Computed values

compound; symmetry; theory; remark; highest zone-center phonon [cm-1]
Cl4 Mg1 Rb2; I4/mmm, #139; r2SCAN+rVV10; without LO-TO splitting; 299
Bi2 Cs1 S4 Tl1; Pm, #6; r2SCAN+rVV10; without LO-TO splitting; 261
Pb2 Se1 Te1; R-3m, #166; HSE06+D3; without LO-TO splitting; 133
Cs1 Cu1 S3 Zr1; Cmcm, #63; DFT-r2SCAN; without LO-TO splitting; 341
Hf2 O6 Si1; P312, #149; DFT-r2SCAN; without LO-TO splitting; 768
Ca2 Ge1 O6 Ti1; P2_1/m, #11; DFT-r2SCAN; without LO-TO splitting; 825
B1 Li1 O5 U1; P-1, #2; r2SCAN+rVV10; without LO-TO splitting; 1344
Al1 H1 O3 Sr2; I4mm, #107; DFT-r2SCAN; without LO-TO splitting; 949